According to TASK, N on O's site with added H near the interface of amorphous HfO2 on amorphous In3GaZn2O8 (2.6 Å into the amorphous In3GaZn2O8 from interface 1) (remark: one site in one model; a metastable level in HSE06; the glass itself may hold the carrier; the passivant doesn't stay bonded at the defect; includes a wider rearrangement of the stack; the same calculation in HSE06 missed its lab check) has a (+4/+3) charge transition level above the VBM of amorphous In₃GaZn₂O₈ of 0.56 eV and a (+3/+2) charge transition level above the VBM of amorphous In₃GaZn₂O₈ of 0.41 eV.
At the DFT-HSE06 level, Al_In defect near the interface between amorphous Al₂O₃ and the amorphous In₃GaZn₂O₈ beneath it (d = 2.3 Å from interface 1 into a-In₃GaZn₂O₈, local coordination 5 × O) (remark: one site in one model; a metastable level; involves a charge at which the stack's own anions bond to each other; this method missed its lab check) shows a (+2/+1) charge transition level above the VBM of amorphous In₃GaZn₂O₈ of 1.16 eV, an energy from the +2/+1 transition level up to the amorphous In₃GaZn₂O₈ CBM of 1.11 eV, a (+2/+1) charge transition level above the VBM of amorphous Al₂O₃ of 1.00 eV and an energy from the +2/+1 transition level up to the amorphous Al₂O₃ CBM of 4.44 eV.